Within r²SCAN-D4//PBE0-D3(BJ), the gas-phase reaction Co(Me-amd)3 + H2O → Co(OH)(Me-amd)2 + HMe-amd (Me-amd: N,N'-dimethylacetamidinato) (remark: not checked against measurements; the saddle lies below the separated products; the program warned about an electronic state; the products need a change of spin; the barrier from the reactants' complex may be much higher) is found to have a ΔH^‡ at 298 K for one step, referenced to isolated reactants of 36.2 kJ/mol. the gas-phase reaction TiHI3 → TiI2 + HI was studied in ωB97M(2)//PBE0-D3(BJ) (remark: not checked against measurements; the functionals disagree widely; the products need a change of spin), where its enthalpy of activation at 298 K (one step) equals 216.7 kJ/mol. Within r²SCAN-D4//ωB97X-D3(BJ), the gas-phase abstraction TaF5 + SiH3 → TaF4 + SiH3F (remark: the same calculation in ωB97M-V missed its lab check on activation energies; strong spin-orbit coupling is left out) is found to have a Δ‡H at 298 K (doublet PES, referenced to separated reactants) of 2.8 kJ/mol. Within PBE0-D3(BJ), the gas-phase reaction SnH3(NEt2) → SnH4 + EtN=CHMe (remark: not checked against measurements) is found to have an enthalpy of activation at 298 K (one step) of 238.1 kJ/mol and a one-step entropy change on activation at 298 K and 1 bar of -8 J/(mol K). Within PBE0-D3(BJ), the gas-phase reaction Si5H12 + HF → Si(SiH3)3F + SiH4 (remark: not checked against measurements; the barrier from the reactants' complex may be much higher) is found to have a ΔH^‡ at 298 K for one step, referenced to isolated reactants of 157.9 kJ/mol and an entropy of activation at 298 K and 1 bar (elementary step, from separated reactants) of -128 J/(mol K). Within ωB97M-V//ωB97X-D3(BJ), the gas-phase abstraction Co(tmeda)Cl2 + SiH3 → Co(tmeda)Cl + SiH3Cl (tmeda: tetramethylethylenediamine) (remark: this method missed its lab check on activation energies; the saddle lies below the separated products) is found to have an activation enthalpy ΔH‡ at 298 K for the triplet pathway from isolated reactants of -68.8 kJ/mol. Within r²SCAN+rVV10//PBE0-D3(BJ), the gas-phase reaction Pt(CH3)2(cod) → Pt(cyclo[CH2CH2CHCHCH2CHCHCH])(CH3) + CH4 (cod: 1,5-cyclooctadiene) (remark: the same calculation in ωB97M-V missed its lab check on main-group barriers; a bond opens before this saddle, over an unknown barrier) is found to have an activation enthalpy at 298 K (one step) of 225.6 kJ/mol. the gas-phase reaction SeH(NEtMe) → Se + HNEtMe was studied in CCSD(T)//PBE0-D3(BJ) (remark: not checked against measurements; the products need a change of spin), where its enthalpy of activation at 298 K (one step) equals 134.3 kJ/mol. Within PBE0-D3(BJ), the gas-phase reaction GeEt4 + NH3 → GeEt3(NH2) + C2H6 (remark: not checked against measurements; the barrier from the reactants' complex may be much higher) is found to have a ΔH^‡ at 298 K for one step, referenced to isolated reactants of 220.9 kJ/mol and an entropy of activation at 298 K and 1 bar (elementary step, from separated reactants) of -144 J/(mol K). the gas-phase reaction AlH2(NEt2) → AlH2(NHEt) + C2H4 was studied in PBE0-D3(BJ) (remark: not checked against measurements), where its enthalpy of activation at 298 K (one step) equals 299.0 kJ/mol and its one-step entropy change on activation at 298 K and 1 bar equals 5 J/(mol K). the gas-phase reaction CoCp(CO) + Si(NH2)4 → CoH(NHSi(NH2)3)Cp(CO) (second reactant: a molecular model of an amino group; surface modeled: silicon nitride) was studied in r²SCAN-D4//ωB97X-D3(BJ) (remark: not checked against measurements), where its activation enthalpy ΔH‡ at 298 K for the triplet pathway from isolated reactants equals 96.8 kJ/mol. Within PBE0-D3(BJ), the gas-phase reaction SnH3(OtBu) → SnH3(OH) + Me2C=CH2 (remark: not checked against measurements) is found to have an enthalpy of activation at 298 K (one step) of 234.6 kJ/mol and a one-step entropy change on activation at 298 K and 1 bar of 18 J/(mol K). Within ωB97M-V//PBE0-D3(BJ), the gas-phase reaction P(OiPr)3 + NH3 → P(NH2)(OiPr)2 + iPrOH (remark: not checked against measurements; the barrier from the reactants' complex may be much higher) is found to have a ΔH^‡ at 298 K for one step, referenced to isolated reactants of 209.6 kJ/mol, a Δ‡G (one step, 298 K, 1 bar, from separated reactants) of 259 kJ/mol, a Δ‡G (one step, 500 K, 1 bar, from separated reactants) of 293 kJ/mol and a Δ‡G (one step, 700 K, 1 bar, from separated reactants) of 325 kJ/mol. the gas-phase silylation InF3 + SiH4 → In(SiH3)F2 + HF was studied in ωB97M-V//ωB97X-D3(BJ) (remark: not checked against measurements), where its activation enthalpy at 298 K relative to the separated reactants on the singlet surface equals 86.3 kJ/mol. the gas-phase ligand exchange Ti(N(CH3)2)4 + Al(CH3)3 → Ti(N(CH3)2)3(CH3) + Al(N(CH3)2)(CH3)2 was studied in r²SCAN-D4//ωB97X-D3(BJ) (remark: not checked against measurements; the saddle lies below the separated products), where its activation enthalpy at 298 K relative to the separated reactants on the singlet surface equals 1.3 kJ/mol. Within CCSD(T)//ωB97X-D3(BJ), the gas-phase protolysis SiH(CH3)3 + N2H4 → Si(CH3)3(NHNH2) + H2 (remark: the same calculation in ωB97M-V missed its lab check on activation energies) is found to have an activation enthalpy at 298 K relative to the separated reactants on the singlet surface of 169.4 kJ/mol. Within PW6B95-D3(BJ)//ωB97X-D3(BJ), the gas-phase protolysis Ir(EtCp)(chd) + N2H4 → Ir(NH2NH)(chd) + EtCpH (EtCpH: 1-ethylcyclopentadiene, chd: 1,3-cyclohexadiene) (remark: the same calculation in ωB97M-V missed its lab check on activation energies) is found to have an activation enthalpy at 298 K relative to the separated reactants on the singlet surface of 159.9 kJ/mol. Within CCSD(T)//PBE0-D3(BJ), the gas-phase reaction Ti(OEt)4 + H2 → TiH(OEt)3 + EtOH (remark: not checked against measurements; the saddle lies below the separated products) is found to have a ΔH^‡ at 298 K for one step, referenced to isolated reactants of 139.3 kJ/mol. the gas-phase reaction SiH2(NEt2)2 + HF → SiHF(NEt2)2 + H2 was studied in r²SCAN-D4//PBE0-D3(BJ) (remark: not checked against measurements; the barrier from the reactants' complex may be much higher), where its ΔH^‡ at 298 K for one step, referenced to isolated reactants equals 80.8 kJ/mol. Within PBE0-D3(BJ), the gas-phase reaction TiCp(NMe2)3 → TiCpH(NMe2)2 + MeN=CH2 (remark: not checked against measurements) is found to have an enthalpy of activation at 298 K (one step) of 210.7 kJ/mol and a one-step entropy change on activation at 298 K and 1 bar of -27 J/(mol K). the gas-phase reaction Si(OiPr)4 + NH3 → Si(NH2)(OiPr)3 + iPrOH was studied in r²SCAN-D4//PBE0-D3(BJ) (remark: not checked against measurements; the barrier from the reactants' complex may be much higher), where its ΔH^‡ at 298 K for one step, referenced to isolated reactants equals 112.7 kJ/mol. the gas-phase reaction IrO2 → Ir + O2 was studied in r²SCAN+rVV10//PBE0-D3(BJ) (remark: the same calculation in ωB97M-V missed its lab check on main-group barriers; the saddle lies below the separated products), where its activation enthalpy at 298 K (one step) equals 431.7 kJ/mol. the insertion SiCl(CH3)3(g) + SiH2(g) → CH3Si(CH3)2SiH2Cl(g) was studied in PBE0-D3(BJ)//ωB97X-D3(BJ) (remark: the same calculation in ωB97M-V missed its lab check on activation energies), where its activation enthalpy at 298 K relative to the separated reactants on the singlet surface equals -29.7 kJ/mol. gas-phase silyl group transfer between TaI5 and SiH2Cl2 producing Ta(SiHCl2)I4 and HI was studied in ωB97M-V//ωB97X-D3(BJ) (remark: not checked against measurements), where its activation enthalpy at 298 K relative to the separated reactants on the singlet surface equals 106.4 kJ/mol. Within ωB97M(2)//ωB97M-V, the gas-phase reaction Ta(OtBu)5 → Ta(OH)(OtBu)4 + Me2C=CH2 (remark: not checked against measurements) is found to have an enthalpy of activation at 298 K (one step) of 200.3 kJ/mol. the gas-phase reaction Sr(OtBu)2 → Sr(OH)(OtBu) + Me2C=CH2 was studied in PBE0-D3(BJ) (remark: not checked against measurements), where its enthalpy of activation at 298 K (one step) equals 249.0 kJ/mol and its one-step entropy change on activation at 298 K and 1 bar equals -7 J/(mol K). the gas-phase reaction Ti(MeCp)(OiPr)3 → Ti(MeCp)H(OiPr)2 + Me2CO was studied in ωB97M(2)//PBE0-D3(BJ) (remark: not checked against measurements), where its enthalpy of activation at 298 K (one step) equals 207.3 kJ/mol. the gas-phase reaction GeCl4 + NH3 → GeCl3(NH2) + HCl was studied in ωB97M-V//PBE0-D3(BJ) (remark: not checked against measurements; the barrier from the reactants' complex may be much higher), where its ΔH^‡ at 298 K for one step, referenced to isolated reactants equals 67.8 kJ/mol, its Δ‡G (one step, 298 K, 1 bar, from separated reactants) equals 110 kJ/mol, its Δ‡G (one step, 500 K, 1 bar, from separated reactants) equals 139 kJ/mol and its Δ‡G (one step, 700 K, 1 bar, from separated reactants) equals 169 kJ/mol. Within CCSD(T)//PBE0-D3(BJ), the gas-phase reaction AlCl2(NHMe) → AlHCl2 + HN=CH2 (remark: not checked against measurements; the saddle lies below the separated products) is found to have an enthalpy of activation at 298 K (one step) of 171.1 kJ/mol. the gas-phase reaction Nb(CH3)3Cl2 → Nb(CH2)(CH3)Cl2 + CH4 was studied in rev-vdW-DF2//PBE0-D3(BJ) (remark: the same calculation in ωB97M-V missed its lab check on main-group barriers), where its activation enthalpy at 298 K (one step) equals 130.8 kJ/mol. the gas-phase reaction MoCpMe(CO)3 + NH3 → MoMe(NH2)(CO)3 + CpH was studied in ωB97M(2)//PBE0-D3(BJ) (remark: not checked against measurements; the saddle lies below the separated products; the barrier from the reactants' complex may be much higher), where its ΔH^‡ at 298 K for one step, referenced to isolated reactants equals 233.9 kJ/mol. the gas-phase reaction BH2(iBu) → BH + isobutane was studied in CCSD(T)//PBE0-D3(BJ) (remark: not checked against measurements), where its enthalpy of activation at 298 K (one step) equals 380.9 kJ/mol.